Calculated properties

At the vdW-DF2 level, a neutral gold vacancy (VAu) in Au1 Cu3 (Pmmm, orthorhombic) (32-atom cell, Au-rich growth conditions) (remark: doubtful: it includes the strain energy of another functional's geometry) shows a defect formation enthalpy ΔHf of -0.64 eV.
According to DFT (PBEsol), the Co3 Ge1 Ni1 Si1 (100) surface (Pmn2_1, orthorhombic) (t_film = 7.4 Å) has a surface energy per unit area of 2.40 J/m².
According to BEEF-vdW, the Al1 Fe1 O4 (110) surface (I4_1md, tetragonal) (t_film = 8.7 Å) (remark: not the ground state) has a largest atomic spin magnetic moment of 2.153 μB.
At the WC level, Al5 Ca1 Rh1 (P4/mmm, tetragonal) shows a D(E) averaged from about 0.4 eV below to about 0.4 eV above EF of 0.352 states/eV per atom.
At the hybrid DFT (HSE06) level, the (110) surface of HfPdCuGa (F-43m) (8.8 Å film) shows a theoretical band-gap energy of 0.00 eV.
According to DFT (PBEsol), Bi1 Cs1 Sr1 (P4/nmm, tetragonal) has an average electron effective mass of 0.16 mₑ.
According to vdW-DF3-opt2, a neutral carbon antisite on the nitrogen site (CN) (site 1 of 5) in C1 N5 Nb1 Ti5 (P3m1, trigonal) (48-atom simulation cell) (remark: doubtful: the k-mesh, or the interpolation on it, may be too coarse) has a D(E) averaged from about 0.4 eV below to about 0.4 eV above EF of 0.371 states/eV per atom.
According to PET-OMAD-S (machine-learned potential), the Hf1 Ru1 Si1 (100) surface (Pnma, orthorhombic) (t_film = 12.7 Å) has a surface energy per unit area of 2.62 J/m².
At the r²SCAN+rVV10 level, the Cl1 Mn1 O3 Sr2 (100) surface (P4/nmm, tetragonal) (t_film = 3.9 Å) shows a theoretical band-gap energy of 0.20 eV.
At the DFT (r2SCAN) level, lithium substituting for molybdenum (LiMo) in scheelite-type BaMoO4 (I4_1/a, tetragonal) (1 in every 8 substituted) shows a M_tot per cell of 5 μB and a largest atomic spin magnetic moment of 1.050 μB.
According to DFT (r2SCAN), phosphorus substituting for magnesium (PMg) in trirutile-type MgBi2O6 (1 in every 4 substituted) has a theoretical E_gap (HOMO-LUMO) of 0.000 eV.
According to hybrid DFT (HSE06), the I1 S2 Sb1 Sr1 (010) surface (P2_1/m, monoclinic) (t_film = 10.5 Å) has a theoretical lowest direct bandgap of 2.766 eV.
According to v2-sregTM, a neutral interstitial oxygen atom (O_{i}) in As1 Ga6 N5 (Cm, monoclinic) (24-atom simulation cell) has a D(E) averaged from about 0.4 eV below to about 0.4 eV above EF of 0.029 states/eV per atom.
At the AM05 level, the Br1 Cs2 I3 Sn1 (100) surface (Immm, orthorhombic) (t_film = 11.5 Å) (remark: doubtful: it includes the strain energy of another functional's geometry) shows a surface energy per unit area of 0.07 J/m².
According to DFT (LDA), Hf2Ti4In3 (C2/m) has a D(E) averaged from about 0.4 eV below to about 0.4 eV above EF of 1.062 states/eV per atom.
According to DFT (PBEsol), a neutral P-on-In antisite in InAl3PAs3 (Pmm2) (32-atom cell) has a theoretical largest energy gap near the Fermi level of 0.248 eV.
At the LDA (VWN) level, gold substituting for rhodium (AuRh) in C15 LaRh2 (1 in every 16 substituted) (remark: doubtful: the average over energy may be far from the value at the Fermi level itself, and can even change the other way) shows a D(E) averaged from about 0.4 eV below to about 0.4 eV above EF of 0.635 states/eV per atom.
According to DFT (PBEsol), the Bi5 La6 Sb1 (010) surface (C2/m, monoclinic) (t_film = 13.9 Å) has a workfunction of 3.55 eV.
At the hybrid DFT (HSE06) level, the Ag2 Al2 Ga4 Mg3 (10-10) surface (P-3m1, trigonal) (t_film = 7.6 Å) shows a theoretical band-gap energy of 0.00 eV.
At the MACE-MPA-0 (machine-learned potential) level, lutetium substituting for yttrium (LuY) (next to 1 Pt, 2 S and 3 Se) in Pt1 S1 Se2 Y4 (P2/m, monoclinic) (1 in every 16 substituted) shows a substitutional energy of 0.19 eV.
According to r²SCAN+SOC, Si substituting for P in Al8PAs6Sb (Pmm2) (1 in 4) has a theoretical largest energy gap near the Fermi level of 1.069 eV and a theoretical E_gap (HOMO-LUMO) of 0.000 eV.
According to LC-ωPBE, Cd3 S3 Te1 Zn1 (P1, triclinic) has a theoretical band-gap energy of 5.91 eV.
According to DFT (r2SCAN), a neutral hafnium vacancy (VHf) in C1 Hf1 Mg1 Ti2 (P4/mmm, tetragonal) (30-atom cell, chemical potentials of the pure elements) has a defect formation enthalpy ΔHf of 3.65 eV.
According to hybrid DFT (HSE06), chromium substituting for manganese (CrMn) in Mn1 Ni3 S4 (P-43m, cubic) (1 in every 4 substituted) has a D(E) averaged from about 0.4 eV below to about 0.4 eV above EF of 0.486 states/eV per atom.